Simulation summary

La3O6Y (space group Ia-3, #206) by fully quasi-harmonic phonons in HSE06 (with r2SCAN's k-mesh correction) => mean linear thermal expansivity at T = 300 K from fully quasi-harmonic HSE06 phonons 8.2 ppm/°C
Al4C5Ta2 (space group R-3m, #166) by r2SCAN => spectral width of the transparent region above the lowest plasmon frequency 0.00 eV, photon-energy span of the hyperbolic band 0.95 eV, CIE 1976 a,b chroma 9, CIE 1976 lightness (L*) 63, a* value 0.00, CIE 1976 colour parameter b* -8.6
YRhSi (space group Pnma) by r2SCAN => elastic shear modulus 67 GPa, E 171 GPa
Lu2SiI2 (space group R-3m) by HSE06 => calculated minimum direct band gap 1.04 eV
Hg2Mn3O8 (space group C2/m, #12) by r2SCAN+U => elastic shear modulus 38 GPa, E 104 GPa
Sc2Ni3Be (space group P63/mmc), (0001) surface, no spin by r2SCAN => surface energy γ 1.9 J/m²
O8Sr2Ti3 (space group C2/m, #12) by DD-r2SCANH with spin-orbit coupling => smallest vertical gap relative to the band gap Eg, both from DD-r2SCANH 0.22 eV
Ga4Te (space group I4/m, #87) by PBEsol => V/N 21 Å3/atom